At the r2SCAN level, VMn2Pd9 in P4/mmm shows a ⟨V_Bader⟩(V) of 10.0 Å³, a ⟨V_Bader⟩(Mn) of 10.9 Å³ and a ⟨V_Bader⟩(Pd) of 16.1 Å³.
At the r2SCAN level, Ba3RhIn3 in C2/m shows a ⟨V_Bader⟩(Ba) of 32.2 Å³, a ⟨V_Bader⟩(Rh) of 28.8 Å³ and a ⟨V_Bader⟩(In) of 38.9 Å³.
According to r2SCAN, La4Ni2Zn3 in P2/m has a ⟨V_Bader⟩(La) of 24.2 Å³, a ⟨V_Bader⟩(Ni) of 18.9 Å³ and a ⟨V_Bader⟩(Zn) of 25.3 Å³.
According to r²SCAN+rVV10, C12H26S2 in P-1 has a ⟨V_Bader⟩(C) of 8.1 Å³, a ⟨V_Bader⟩(H) of 6.4 Å³ and a ⟨V_Bader⟩(S) of 26.6 Å³.
At the r2SCAN level, Hf3CoN in Cmcm shows a ⟨V_Bader⟩(Hf) of 14.8 Å³, a ⟨V_Bader⟩(Co) of 21.1 Å³ and a ⟨V_Bader⟩(N) of 12.0 Å³.
At the r2SCAN level, CaAg2(SeO3)2 in C2/m shows a ⟨V_Bader⟩(Ag) of 17.8 Å³, a ⟨V_Bader⟩(Ca) of 12.1 Å³, a ⟨V_Bader⟩(Se) of 14.0 Å³ and a ⟨V_Bader⟩(O) of 13.8 Å³.
At the r²SCAN+rVV10 level, RbTlCaCl4 in I4mm shows a ⟨V_Bader⟩(Rb) of 29.4 Å³, a ⟨V_Bader⟩(Tl) of 35.3 Å³, a ⟨V_Bader⟩(Ca) of 12.2 Å³ and a ⟨V_Bader⟩(Cl) of 34.9 Å³.
According to r2SCAN, RhPt2Ag in P4/mmm has a ⟨V_Bader⟩(Rh) of 13.4 Å³, a ⟨V_Bader⟩(Pt) of 16.8 Å³ and a ⟨V_Bader⟩(Ag) of 14.7 Å³.
At the r2SCAN level, Ba2Y2Ge4O13 in C2/c shows a ⟨V_Bader⟩(Ba) of 24.1 Å³, a ⟨V_Bader⟩(Y) of 12.5 Å³, a ⟨V_Bader⟩(Ge) of 7.9 Å³ and a ⟨V_Bader⟩(O) of 15.1 Å³.
At the r²SCAN+U level, Li2Co(SO4)2 in P21/c shows a ⟨V_Bader⟩(Li) of 3.0 Å³, a ⟨V_Bader⟩(Co) of 9.5 Å³, a ⟨V_Bader⟩(S) of 3.4 Å³ and a ⟨V_Bader⟩(O) of 15.5 Å³.
At the r2SCAN level, Ti2AuGa2 in P4/mbm shows a ⟨V_Bader⟩(Ti) of 11.6 Å³, a ⟨V_Bader⟩(Au) of 24.4 Å³ and a ⟨V_Bader⟩(Ga) of 16.9 Å³.
At the r²SCAN+rVV10 level, Ba2Ag in Pnma shows a ⟨V_Bader⟩(Ba) of 48.7 Å³ and a ⟨V_Bader⟩(Ag) of 38.3 Å³.
At the r2SCAN level, Li2HgGeO4 in I-42m shows a ⟨V_Bader⟩(Li) of 3.0 Å³, a ⟨V_Bader⟩(Hg) of 20.3 Å³, a ⟨V_Bader⟩(Ge) of 7.9 Å³ and a ⟨V_Bader⟩(O) of 14.9 Å³.
According to r²SCAN+rVV10, Y6AgTe5 in C2/m has a ⟨V_Bader⟩(Ag) of 38.1 Å³, a ⟨V_Bader⟩(Y) of 17.2 Å³ and a ⟨V_Bader⟩(Te) of 40.7 Å³.
According to r2SCAN, NbPd2Au6 in C2/m has a ⟨V_Bader⟩(Nb) of 12.8 Å³, a ⟨V_Bader⟩(Pd) of 15.8 Å³ and a ⟨V_Bader⟩(Au) of 17.9 Å³.
According to r2SCAN, CeYGa3 in Cmcm has a ⟨V_Bader⟩(Ce) of 23.0 Å³, a ⟨V_Bader⟩(Y) of 18.1 Å³ and a ⟨V_Bader⟩(Ga) of 25.2 Å³.